HSE06 run on YIn2AlN4 (space group Cmmm) finished: theoretical bandgap energy = 1.53 eV
HSE06 run on cubic SrF₂ (space group Fm3̄m) finished: theoretical bandgap energy = 8.92 eV
DD-r²SCANH run on In₂LiAgSe₄ (space group I4̄), on the lattice of NaLiIn2Se4 finished: theoretical bandgap energy = 2.01 eV
DSH run on In₃AlSi₂S₂ (space group C2) finished: theoretical bandgap energy = 1.62 eV
HSE06 run on wurtzite CdS, +4.5% biaxial strain in the (0001) plane, other dimensions held finished: theoretical bandgap energy = 1.92 eV [expt.: unstrained CdS (P63mc): band gap 2.42 eV (bulk)]
mBEEF run on AlGaB₂N₄ (space group R3m), +2% biaxial strain in the (0001) plane, other dimensions held finished: theoretical bandgap energy = 3.52 eV
HSE06 run on Sc4InN5 (space group Immm) finished: theoretical bandgap energy = 1.66 eV
HSE06 run on Pb₂Si₃C₃ (space group Pm) finished: theoretical bandgap energy = 0.00 eV
rVV10 run on AgGeSeS₂ (space group C2/m), +3% biaxial strain in the (001) plane, other dimensions held finished: theoretical bandgap energy = 0.00 eV
DD-r²SCANH+SOC run on rock-salt PbSe, +1% biaxial strain in the (110) plane, other dimensions held finished: theoretical bandgap energy = 0.19 eV [expt.: unstrained PbSe (Fm-3m): band gap 0.28 eV (300 K)]
mBJ run on ordered Rb₀.₅K₀.₅O (space group C2/c), +2.25% uniaxial strain along [001], other dimensions held finished: theoretical bandgap energy = 5.40 eV
PBEsol+D3(BJ) run on Rb₅HBr₃F (space group Cm), on the lattice of Cs5HBr3F finished: theoretical bandgap energy = 3.07 eV